Computed values

| Crystal | Space group | Theory | K_0 [GPa] |
|---|---|---|---|
| MgCdZn2S4 | R3m, #160 | PET-MAD-S 1.6 (machine-learned potential) | 65 |
| AgSc3As2Se2 | P-4m2, #115 | SevenNet-l3i5 (machine-learned potential) | 44 |
| Mg4HfAg | P4/mmm, #123 | PET-MAD-S 1.6 (machine-learned potential) | 53 |
| KBiSTe | R3m, #160 | PET-OMAD-S (machine-learned potential) | 30 |
| Zn7Se2Te5 | R3m, #160 | Stillinger-Weber (force field) | 66 |
| Y2AgC | R-3m | DFT (PBEsol) | 79 |
| WMoRh2 | Pmmm | HSE06 hybrid DFT | 319 |
| Au3In | Pm-3m | DFT (PBEsol) | 142 |